* tetragonal B4CO4(110) surface [#82], t_film = 12.1 Å: DFT-LDA conduction band minimum below the vacuum level 3.30 eV
* monoclinic Cd2CuInSe4(010) surface [#8], t_film = 4.2 Å: HISS conduction band minimum below the vacuum level 3.56 eV
* orthorhombic Hg2MgTe5Zn2(100) surface [#44], t_film = 6.7 Å: GGA-PBEsol conduction band minimum below the vacuum level 3.90 eV
* trigonal CdMg2O4Zn(11-20) surface [#156], t_film = 5.0 Å: r²SCAN conduction band minimum below the vacuum level 3.59 eV
* monoclinic N2OZr2(100) surface [#12], t_film = 15.6 Å: r²SCAN conduction band minimum below the vacuum level 2.46 eV
* trigonal Cd2Hg2SSe3(11-20) surface [#156], t_film = 6.4 Å: r²SCAN conduction band minimum below the vacuum level 4.18 eV
* rhombohedral Cd3Mg2S3Se2(11-20) surface [#160], t_film = 8.3 Å: r²SCAN conduction band minimum below the vacuum level 3.83 eV
* tetragonal Cd4FeOSe4(100) surface [#82], t_film = 13.6 Å: HSE (remark: doubtful) conduction band minimum below the vacuum level 5.23 eV
* tetragonal Ag2KPSe4(100) surface [#121], t_film = 3.4 Å: MS0 conduction band minimum below the vacuum level 3.07 eV
* BeZn3Te4 [I-42m], (100) surface, 14.9 Å film: r²SCAN conduction band minimum below the vacuum level 4.37 eV
* Mg2ZnO3, (001) film, about 13 Å thick ({100} on the underlying cubic axes), with Cd for the outermost Zn: r²SCAN conduction band minimum below the vacuum level 2.34 eV
* S2Si, Ga substituting for Si in a sheet, Ga doping level: 4.17%: HISS conduction band minimum below the vacuum level 7.07 eV
* Zr3Se4Te2, S substituting for Te in a sheet, 25% S: r²SCAN+SOC conduction band minimum below the vacuum level 5.04 eV
* monoclinic PbSSeSn [#6], 2D form, number of layers: 1: DFT-LDA (remark: doubtful) conduction band minimum below the vacuum level 4.30 eV
* α-CuAlBr4 [P-42c], (101) surface, 10.0 Å film: GGA-PBEsol conduction band minimum below the vacuum level 3.22 eV
* trigonal Pb2SrTe3(11-20) surface [#164], t_film = 11.5 Å: HLE16 conduction band minimum below the vacuum level 3.84 eV
* PbO2 [Pnma], (001) surface, 11.3 Å film: DFT-LDA conduction band minimum below the vacuum level 7.68 eV
* SbScSe2Te, neutral missing Se atom (next to 2 Sb and 1 Sc) in a sheet, calculated in a cell of 30 atoms: HSE (remark: doubtful) conduction band minimum below the vacuum level 4.10 eV
* PbSe [P63/mmc], (10-10) surface, 7.3 Å film: GGA-PBEsol conduction band minimum below the vacuum level 4.32 eV; vs observed: PbSe (Fm-3m): electron affinity 4.2 eV
* orthorhombic HLiTe(110) surface [#26], t_film = 7.4 Å: HSE conduction band minimum below the vacuum level 1.98 eV
* hexagonal AuCoS2(11-20) surface [#194], t_film = 6.6 Å: r²SCAN+rVV10 conduction band minimum below the vacuum level 5.30 eV
* trigonal F6Mn2Sr(10-11) surface [#162], t_film = 7.0 Å: optB88-vdW conduction band minimum below the vacuum level 2.26 eV
* cubic Br6Cs2Ge(110) surface [#225], t_film = 15.1 Å: GGA-PBEsol conduction band minimum below the vacuum level 5.45 eV
* orthorhombic CdS2Zn(110) surface [#31], t_film = 10.2 Å: r²SCAN+rVV10+SOC conduction band minimum below the vacuum level 3.99 eV